LDA gives Pt2STe2Se (P3m1) (remark: doubtful: it includes the strain energy of another functional's geometry) an energy of mixing from Pt2SSe3 and Pt2STe3 in the P3m1 structure of -4.456 meV/atom.